DFT results

LDA predicts that rutile TiO2 with 1 Y for Ti and 1 Sb for Ti in 16 formula units (lowest arrangement found, stress-free, space group Cm, the ideal rutile cell's axes a ≤ b) (remark: the same calculation in PBEsol on the r2SCAN+rVV10 structure missed its lab check; the rutile cell can't hold a distortion that may lower it) has an optical permittivity along a of 6.82, an optical permittivity along b of 6.82 and an optical permittivity along c of 8.02.